Computed values

1. O vacancy in the vicinity of the a-InGaZnO4/a-SiO2 interface (model no. 2), z = 0.5 Å into amorphous InGaZnO4, with z = 0 at interface 1: TASK (remark: one site in one model; the glass itself may hold the carrier; includes a wider rearrangement of the stack; the same calculation in HSE06 missed its lab check) (0/-2) charge transition level above the VBM of amorphous InGaZnO4 2.38 eV
2. O vacancy with 2 added F atoms near the amorphous HfO2/amorphous InGaZnO4 interface, z = 2.0 Å into amorphous InGaZnO4, with z = 0 at interface 2: TASK (remark: one site in one model; the glass itself may hold the carrier; the defect moves or rebonds away from this site; involves a charge at which the stack's own anions bond to each other; the same calculation in HSE06 missed its lab check) (+2/0) charge transition level above the VBM of amorphous InGaZnO4 0.91 eV